[MS0] orthorhombic PtPdRu₂O₈ [Immm] (remark: doubtful: the cell and its end members may not have kept one structure): mixing energy relative to RuPdO₄ and RuPtO₄ in the Cmmm structure = 6.962 meV/atom